With r2SCAN, we obtain for TaWMo (I4mm) a free-carrier plasma frequency of 6.62 eV, a √⟨v_F²⟩ of 8.82 ×10⁵ m/s, a λ × ρ_0 of 10.3 ×10⁻¹⁶ Ω m², a ħω_p,min of 6.01 eV, a largest intraband plasma frequency of 6.90 eV and a product of bulk resistivity and mean free path (ρ_0λ) along the optimal axis of 9.44 ×10⁻¹⁶ Ω m².